{"formula": "Ba23GeSb8(BO3)8", "sg": "#156", "xc": "r2SCAN", "net spin moment [μB per atom]": 0.0}
{"formula": "Sc2W2C3N", "sg": "#166", "xc": "r2SCAN", "net spin moment [μB per atom]": 0.0}